Calculated properties

## gaseous YCl2(OSiMe3), name: dichloro(trimethylsiloxo)yttrium
ωB97M-V//ωB97X-D3(BJ) results
remark: not checked against measurements
IP_vert: 10.22 eV
adiabatic IE: 9.18 eV
vertical first electron affinity: 0.95 eV
adiabatic electron affinity: 1.11 eV
vertical electron detachment energy of the anion: 1.39 eV

## pristine GaN (10-10) facet, surface Ga atom (bonded to 3 N, and to O of the adsorbate; level with the adsorbate-free surface's top heavy atom) beside intact adsorbed CoCp(CO)2, θ = 1.01 nm⁻²
HSE06 ΔSCF on r2SCAN+rVV10 geometries results
remark: its lab check passed, but had no case like this; its calibration, in a metal, may not carry over
Ga 2p3/2 core-level binding energy (CLBE, from the surface's pre-adsorption vacuum level, aligned to one measured peak): 1122.07 eV

## bare Cu2O(111), S atom (bonded to H and C, and to Cu of the surface) of intact adsorbed EtSH, coverage 0.81 per nm²
r2SCAN ΔSCF on r2SCAN+rVV10 geometries results
remark: not checked against measurements; another termination may be more stable; the surface is metastable, as it has a lower form
initial-state part of the S 2p3/2 shift (relative to S bonded to H and C in gaseous EtSH): 2.47 eV

## zincblende cadmium telluride in F-43m, V_Cd-H_i complex, charge +1, atom: Cd with 3 Te at 2.75 to 2.77 Å, 5.1 Å from the defect
r²SCAN results
ground-state Bader charge of Cd: 0.57 e
change in Cd Bader charge relative to the perfect crystal: -0.03 e

## cubic tantalum carbide, V_C-mediated N_C diffusion, path: the lowest for long-range travel
r²SCAN results
remark: not checked against measurements
E_mig: 3.68 eV

## thermal ALD of RhSi on Si-terminated MnP-type RhSi(011) (axes b < a < c) from [RhCl(PF3)2]2, then Si3H8, doses: 10 Pa for 2 s then 100 Pa for 10 s, with 5 s purges
a mean-field microkinetic model on RPBE//rev-vdW-DF2 (worse than guessing on published processes) results
remark: this model missed its lab check; growth from the precursor alone may be false; some by-products' volatility is assumed; saturation is unsure, as dense layers rebuild the surface; no growth of RhSi; that may be false, as this functional puts deposition too far uphill
net Rh loading per cycle at T = 100 °C: 0.00 atoms/nm²
net Si loading per cycle at T = 100 °C: 0.00 atoms/nm²

## the aqueous cleavage of the Mo-O bond of MoO2(OH)-OMoO2OH (a cluster model of MoO3) by acid hydrolysis with H3O⁺, 1 further explicit water, etchant at 1 mol/L, hydrolysis
ωB97M-V/C-PCM//B3LYP-D4 results
remark: this method missed its lab check; rough, as its top isn't a saddle; the metal has fewer neighbors than in many solids, so may react far more easily than its film; the metal may hold too few waters; with so few waters the barrier may be far off; ωB97M-V's barriers on metals are below measured ones; forms with a further bridge, which can be much lower, were left out
maximum Gibbs energy rise from the reactants or any minimum to a later transition state at 25 °C: 72.1 kJ mol⁻¹
log₁₀(k_TST/s⁻¹) per bond (25 °C, [etchant] = 1 M): 0.2

## θ-aluminum oxide in C2/m, N_O-Si_Al complex, charge +1, at a 3-fold site of O, C1 symmetry, atom: the defect's Si, with 3 O and 1 N as neighbours
r²SCAN results
Einstein wavenumber ν̃_E in the stiffest direction with the remaining atoms held fixed: 664 1/cm
second-highest vibrational wavenumber from the single-atom partial Hessian (all other atoms frozen): 645 1/cm
ν̃_E (softest axis, all other atoms fixed): 592 1/cm

## pristine RuAl (110) facet, F atom (in C4F3; bonded to C; F-C 1.34 Å) of reacted hexafluorobutadiene (split into 3 × F (on Al and Ru) and C4F3 (on Al and Ru)), θ = 1.00 nm⁻²
PBEsol ΔSCF on r2SCAN+rVV10 geometries results
remark: not checked against measurements; other products may be lower
E_B(F 1s) plus adsorbate-free surface work function, minus E_B of F bonded to C in gaseous C4F6 (F–C 1.35 Å): -2.64 eV

## clean (101) face of TiO2 in the anatase structure, Cl atom (in ClF2; bonded to 2 F, and to O of the surface) of reacted ClF3 (split into ClF2 (on O) and F (on Ti)), θ = 0.86 nm⁻²
HSE06 ΔSCF on r2SCAN+rVV10 geometries results
remark: its lab check passed, but had no case like this; other products may be lower; less sure, as electrons probably drifted into a level that the hole pulls down
Cl 2p3/2 core-level binding energy (CLBE, from the surface's pre-adsorption vacuum level, aligned to one measured peak): 210.21 eV

## titanium in P63/mmc, free-standing [10-10] nanowire (d = 0.42 nm), 4 atoms per unit cell, T = 300 K, transport along the wire axis
RPBE on rescaled r2SCAN geometries results
remark: not checked against measurements
ballistic conductance at -0.2 eV relative to the Fermi level: 3.65 G₀
ballistic conductance at -0.1 eV relative to the Fermi level: 3.92 G₀
ballistic conductance at +0.1 eV relative to the Fermi level: 3.90 G₀
ballistic conductance at +0.2 eV relative to the Fermi level: 3.19 G₀

## MgO in Fm-3m, Mn on Mg's site, net spin 3 μB at charge +2 and 4 μB at charge +1
DD-r2SCAN results
mass-weighted displacement ΔQ between charge states +2 and +1: 1.68 amu^½ Å
largest atom displacement on changing charge state, +2/+1: 0.24 Å

## monoclinic zirconium dioxide in P21/c, Al_Zr-Si_Zr complex, most favourable atomic arrangement for each defect charge
HSE results
remark: not checked against measurements
lowest principal value of the elastic dipole tensor for q = -1, E_F = E_VBM (positive = expansive): -19.6 eV
elastic dipole tensor, middle principal component, q = -1, E_F at VBM, positive if the defect expands the lattice: -7.2 eV
maximum eigenvalue of the elastic dipole tensor P_ij for q = -1 and E_F = E_VBM (positive = expansive): 2.6 eV

## decomposition of *SiCl2N(CH3)2 to *N(CH3)2 and *SiCl2 over ScSi(010) terminated by both Sc and Si (lattice constants c < a < b)
optB88-vdW//rev-vdW-DF2 results
remark: the same calculation in rev-vdW-DF2 missed its lab check; further bonds break past the saddle
reaction barrier measured from the adsorbed reactant: 0.87 eV

## pristine CoSi2(111) slab with Si-Co-Si trilayer termination after N adsorption at 12.8 per nm², reaction 1/2 N2(g) → N(surface), 1.10 nm² supercell
RPBE//r2SCAN+rVV10 results
remark: not checked against measurements; a rebuilt layer, which a real surface needn't reach
cumulative average reaction energy up to this coverage, starting from zero: -0.78 eV
incremental reaction energy, averaged from 8.2 per nm² up to this coverage: -1.30 eV

## gas-phase dissociative ionization e⁻ + SiF(NMe2)2 → SiF(NMe2) + NMe2⁺ (rearranged) + 2 e⁻
CCSD(T)//ωB97X-D3(BJ) results
remark: not checked against measurements
thermochemical reaction threshold ΔE(0 K): 7.63 eV

## ALD surface step BH3* + F* → BH2* + HF* on Ru(0001) with 11.8 nm⁻² of preadsorbed F, supercell area of 1.02 nm²
r2SCAN+rVV10//rev-vdW-DF2 results
remark: the same calculation in rev-vdW-DF2 missed its lab check on clean surfaces' barriers; only an estimate, as no saddle converged
E_act vs. separately adsorbed reactants: 1.11 eV

## amorphous Ga-Zn oxide (Ga:Zn = 1:5), Zn atom (with a share of the trapped electrons; neighbours O at 2.01, 2.08 and 2.25 Å; nearest metal Zn at 2.52 Å; 2.78 Å from the defect) at interstitial H (charge -1; as a hydroxyl; nearest metals Zn at 2.5 Å, Zn at 2.5 Å, Zn at 2.8 Å, Zn at 2.9 Å and Ga at 3.0 Å)
HSE06 on r2SCAN geometries results
remark: such values missed their lab check; a learned potential made the glass; metals trap two of the electrons, and in HSE06 such forms are almost never as stable as charge +1; includes a lasting rearrangement of the glass
nuclear quadrupole coupling constant C_Q of ⁶⁷Zn: -22.6 MHz
asymmetry parameter of the nuclear quadrupole interaction: 0.35

## Ta vacancy in a stack of amorphous SiO2 between TaN(001) electrodes with 4.0 more O per nm², interface 1, first electrode layer from the oxide, 5 nitrogen and 1 oxygen neighbours, N = 8.0×10¹³ cm⁻²
GGA-PBEsol results
remark: one site in one model; includes another atom's leaving its site; not checked against measurements
formation energy at the electrode's Fermi level (against bcc Ta): 0.37 eV

## bare Si(111), with adatoms and rest atoms (2×2), O atom (bonded to H and C) of intact adsorbed acetic acid, θ = 0.65 nm⁻²
r2SCAN+rVV10 results
remark: the real surface's full reconstruction is left out; at best metastable, as a reacted form is lower; a bond of the surface opens
length of the O–H bond: 0.97 Å
length of the O–C bond: 1.41 Å
height relative to the topmost heavy atom of the surface before adsorption: 1.1 Å

## CH3CH2I* → CH3CHI* + H* on Mo(110) precovered with 5.3 I/nm², supercell area of 1.12 nm²
RPBE//rev-vdW-DF2 results
remark: the barrier may be too high, as the path starts above the reactants' lowest state; the layer rearranges into a higher form than its reference, and a lower one may exist; the reactant is unbound in this method, so this means little
reaction barrier measured from the adsorbed reactant: 1.72 eV

## H interstitial in amorphous In-W-O (In:W = 14:1)
HSE06 (relaxed in HSE06) results
remark: a learned potential made the glass; not checked against measurements; some of its traps are shallow in r2SCAN, and may ionise in a larger cell
standard deviation across sites of the energy of a hydroxyl next to two trapped electrons relative to the hydride in charge state -1: 0.37 eV

## amorphous In-Zn-O with In:Zn = 5:1, O atom (neighbours Zn at 1.85 Å (which has 3 O), Zn at 1.98 Å (4 O), In at 2.08 Å (4 O); 2.38 Å from the defect) with the most spin in its sphere at interstitial H (charge 0; as H on metal; nearest metals Zn at 1.8 Å, In at 2.2 Å, In at 2.8 Å, In at 3.0 Å and Zn at 3.1 Å)
LAK on r2SCAN geometries results
remark: a learned potential made the glass; the structure isn't a minimum in HSE06; this form is never the stable one in HSE06
s-projected atomic spin population (PAW sphere): 0.006 electrons
on-site p spin magnetisation within the PAW radius: 0.270 electrons

## (111) surface of germanium with every outermost atom terminated by a single hydrogen atom, etch step (*Ge)Ge(OH)3 + H2O(g) → *GeH + Ge(OH)4(g) (H2O breaking the last Ge-Ge back bond; once the site has reacted with 2 H2O), cell area 1.25 nm²
HSE06-D3(BJ)//r2SCAN+rVV10 with a ωB97M-V cluster correction results
remark: r2SCAN+rVV10 missed its lab check on barriers; may include the relief of strain in an etched pit
transition-state energy relative to the adsorbed products: 1.76 eV

## boron nitride in F-43m, C_B, spin-polarized, total moment 0 μB at charge state +1 and 1 μB at charge state 0
DD-r2SCAN + one-dimensional multiphonon theory with HSE06 coupling results
remark: one charge is never the lowest (negative U); from an extrapolated curve; other routes probably dominate; such values missed their lab check badly, and real capture can be far faster
direct multiphonon electron capture cross-section at 300 K, charge state +1: 3.6e-15 cm²

## gas-phase formation of Rh(SiCl3)(PF3)2 and HCl from RhCl(PF3)2 and SiHCl3 by silylation
ωB97X-D3(BJ) results
ΔS_TS (298 K, 1 bar, singlet, step 2 of 2, vs. separated reactants): -177.6 J/(mol K)
zero-point energy contribution to the transition-state enthalpy relative to the separated reactants (singlet pathway, step 2 of 2): -6.5 kJ mol⁻¹

## rutile GeO2 in P42/mnm, Os on Ge's site, net spin 0 μB at charge +2 and 1 μB at charge +1
DD-r2SCAN results
remark: a lower electronic state was found; such values missed their lab check
E_em for electron capture at q = +2 (vertical, if radiative): 3.00 eV
vertical optical ionization energy, electron to the conduction band, initial charge state +1: 4.66 eV
vertical optical emission energy, defect to valence band, charge +1 before capture: 0.34 eV
optical ionization energy (vertical) for hole detrapping from charge +2: 2.00 eV

## Si–O bond cleavage by HF in the low-k organosilicate cluster model Si(CH3)(OH)2-OSiH3 in aqueous solution, associative pathway, 4 additional explicit waters, etchant concentration 1 mol/L
r2SCAN-D4/SMD//B3LYP-D4 results
remark: this method missed its lab check
maximum Gibbs energy rise from the reactants or any minimum to a later transition state at 25 °C: 59.4 kJ mol⁻¹
log₁₀(k_TST/s⁻¹) per bond (25 °C, [etchant] = 1 M): 2.4

## amorphous In-Ga-Zn oxide (In:Ga:Zn = 2:1:1), O atom (neighbours In at 2.08 Å (which has 6 O), In at 2.09 Å (6 O), In at 2.16 Å (6 O)), defect-free, quenched sample 8, 1 eV broadening, energy scale calibrated to ZnO's measured peak
r2SCAN with half a core hole results
remark: not checked against measurements; a learned potential made the glass
O K-edge XAS peak cross-section (1st of 2 peaks): 1.11 Mb
X-ray absorption cross-section σ at the 2nd of 2 O K-edge peaks: 0.95 Mb

## ordered Hf0.5Zr0.5O2 in Pc, Mg_Hf-V_O complex, at an O site coordinated by 2 Hf and 2 Zr (mean distance 2.19 Å), magnetic moment 1 μB in charge state -1 and 0 μB in charge state -2, metastable configuration in charge state -1
HISS + one-dimensional multiphonon theory with HSE06 coupling results
remark: depends on where the coupling is taken; such values missed their lab check badly, and real capture can be far faster
direct multiphonon electron capture cross-section at 300 K, charge state -1: 1.2e-17 cm²

## amorphous In-Ga-O with In:Ga = 2:1, nearest metal to an H on metal at an O vacancy holding one H (charge -1; with two electrons trapped on metals)
r2SCAN ΔSCF results
remark: not checked against measurements; a learned potential made the glass; most sites may ionize in a larger cell; some sites aren't minima in HSE06; some sites include a lasting rearrangement of the glass; most sites are probably less stable than at charge +1
1-sigma scatter of the Ga 2p core-electron binding energy shift (ΔCEBE) across 15 sites where the atom concerned is gallium: 0.30 eV

## amorphous Ta2O5 with a surface OH concentration of 4.7 per nm², reaction O-Ti(OiPr)3* + H2O → O-Ti(OH)(OiPr)2* + iPrOH (co-reactant's ligand exchange; following O-H* + Ti(OiPr)4 → O-Ti(OiPr)3* + iPrOH; the grafted Ti is bonded to two O and one OH of the surface), 1.27 nm² supercell
RPBE//r2SCAN+rVV10 results
remark: r2SCAN+rVV10 missed its lab check on barriers; one patch of a glass that a learned potential made; the barrier may be largely the molecule's release from another site; the path ends above the lowest product, and the step's own rise may be far lower
energetic span of the reaction path, desorption included (largest rise from any state to a later one): 0.40 eV